First-principles data

| formula | symmetry | system | method | remark | result |
|---|---|---|---|---|---|
| EuGe2-type calcium disilicide | - | - | DFT-r2SCAN | - | r2SCAN electron-phonon resistivity at room temperature in the lowest-resistivity direction, including any SOC correction 20.43 uOhm cm |
| Cd3BeTe4 | I-42m, no. 121 | - | DFT-HSE06 | - | calculated minimum direct energy gap 1.99 eV; density ρ 5.64 g/cc; energy above the convex hull of competing phases 23 meV atom⁻¹ |
| SrNiIn4 | Cmcm, no. 63 | (110) face, non-spin-polarized | DFT-PBEsol | - | surface energy γ 0.9 J/m² |
| ScHf3N4 | Pm-3m, no. 221 | - | the Boltzmann equation for a metal (r2SCAN, scaled by Ziman's formula, with PBEsol's spin-orbit correction) | - | phonon contribution to the resistivity at 77 K from Ziman's formula with the r2SCAN functional and any spin-orbit coupling (SOC) correction 1.41 uOhm cm |
| ZnIn2SnO6 | R3 | - | DFT-HSE06 | - | calculated electronic band gap 3.0 eV |
| Ni2Si3 | P6_3/mmc, no. 194 | - | DFT-r2SCAN | - | rms Fermi velocity 8.60 10⁵ m/s; plasma frequency for light polarized along a 6.92 eV; plasma frequency along the b axis 6.92 eV; c-axis plasma frequency 5.09 eV |
| Cd5SeS4 | R3m, no. 160 | - | strained cells' stresses (r2SCAN) | - | longitudinal modulus C_L as entered in AMSET 81 GPa |
| ThCr2Si2-type YIr2Si2 | - | (103) face | DFT-r2SCAN | - | surface energy γ 1.9 J/m² |
| MgHg2Se2S | Cmc2_1, no. 36 | - | DFT-HSE06 | - | calculated minimum direct energy gap 1.25 eV; calculated SOC-corrected band gap 1.17 eV; density ρ 6.29 g/cc; energy above the convex hull of competing phases 56 meV atom⁻¹ |
| CdZn2Te3 | Imm2, no. 44 | - | r2SCAN+rVV10 | - | density ρ 5.75 g/cc; energy above the convex hull of competing phases 6 meV atom⁻¹; E_coh per atom 2.56 eV atom⁻¹ |
| Pr2Rh2Cu | Cmce, no. 64 | (112) face | DFT-PBEsol | - | vacuum work function 3.6 eV |
| Mg2HgTe3 | Cc, no. 9 | - | r2SCAN+rVV10 | - | density ρ 5.17 g/cc; energy above the convex hull of competing phases 12 meV atom⁻¹; E_coh per atom 2.71 eV atom⁻¹ |
| Sc2Ni3Be | R-3m | - | DFT-r2SCAN | - | G 63 GPa; Young's modulus (Y) 163 GPa |
| KLiZn3O4 | Cm, no. 8 | - | DFT-r2SCAN | - | calculated electronic band gap 2.2 eV |
| Pd3Pb2Sb | Cmc2_1, no. 36 | - | r2SCAN+rVV10 | - | density ρ 11.19 g/cc; energy above the convex hull of competing phases -10 meV atom⁻¹; E_coh per atom 4.08 eV atom⁻¹; D(E_F) 0.29 per eV per atom |
| KZnScTe3 | Cmcm | - | DFT-HSE06 | with a line 72% as strong at 84 cm⁻¹ | dominant Raman peak frequency from the HSE06 hybrid functional 133 cm-1 |
| Li2MgF4 | Pbam, no. 55 | - | r2SCAN+rVV10 | - | total magnetic moment per atom 0.0 μB per atom |
| GeSb3S6 | R3, no. 146 | - | r2SCAN+rVV10 | - | plasma frequency for light polarized along a 1.96 eV; plasma frequency along the b axis 1.96 eV; c-axis plasma frequency 1.86 eV; largest principal plasma frequency 1.96 eV |
| AlTe (aluminum monotelluride) | P6_3/mmc, no. 194 | - | r2SCAN+rVV10 | - | energy barrier for interlayer sliding 1.20 meV/Å²; sliding barrier ΔE_slide (larger value if there are two inequivalent gaps) 1.20 meV/Å² |
| W2FeB2 | Immm | (110) surface | DFT-r2SCAN | - | vacuum work function 4.6 eV |
| Sr6HfO8 | Fm-3m, no. 225 | (311) face | DFT-r2SCAN | - | surface energy γ 1.2 J/m² |
| Ti3Sn7O20 | Cmmm, no. 65 | - | DFT-r2SCAN | - | formation energy -2.3 eV atom⁻¹ |
| Ti2V3C4 | C2/m, no. 12 | (101) face | DFT-r2SCAN | - | surface energy γ 2.2 J/m² |
| Mn3Al2Ge3O12 garnet | - | - | harmonic phonons (r2SCAN+U, with PBEsol+U's Born charges) | - | r2SCAN+U rms vibrational amplitude of O per Cartesian direction at 298 K 0.078 Å; O-projected average phonon frequency ω_avg (r²SCAN+U) 478 cm-1 |
| Ti2Cu | I4/mmm, no. 139 | - | DFT-r2SCAN | - | total magnetic moment per atom 0.0 μB per atom |
| PbLu2Se4 | Pnma | - | DFT-r2SCAN | - | static relative permittivity 43 |
| Sr2Pd3As3 | Immm | - | DFT-r2SCAN | - | density ρ 7.06 g/cc; energy above the convex hull of competing phases -7 meV atom⁻¹; E_coh per atom 4.01 eV atom⁻¹; D(E_F) 0.30 per eV per atom |
| CdInSbTe | R3m, no. 160 | - | DFT-HSE06 | - | calculated minimum direct energy gap 0.73 eV |
| CuMnO2 | C2/m, no. 12 | temperature: 300 | Boltzmann equation in the hybrid HSE06 | without scattering by spins | average lattice thermal conductivity at room temperature from the Boltzmann transport equation (HSE06) 24.74 W/(m·K); lowest principal lattice thermal conductivity (LTC) at room temperature from an HSE06 phonon BTE calculation 9.65 W/(m·K); lattice thermal conductivity anisotropy ratio κ_max/κ_min at room temperature (BTE, HSE06) 3.43 |
| AgSbTe2 (silver antimony telluride) | R-3m, no. 166 | - | G0W0@r2SCAN | - | G0W0 electron lifetime at 2 eV 9.5 fs; inelastic mean free path (IMFP) of 2 eV electrons from G₀W₀ 8.0 nm; inelastic mean free path (IMFP) of 5 eV electrons from G₀W₀ 2.0 nm; G0W0 quasiparticle lifetime of holes 2 eV below the Fermi level 11.5 fs; hole IMFP at 2 eV (G0W0) 9.2 nm |
| Cu2ZnSiTe2S2 | C2, no. 5 | - | r2SCAN+rVV10 | - | mean atomic volume 22 Å^3/atom |
| LuGaO3 | P6_3cm, no. 185 | - | PBE0 | without LO-TO splitting | top zone-centre optical mode 728 cm-1 |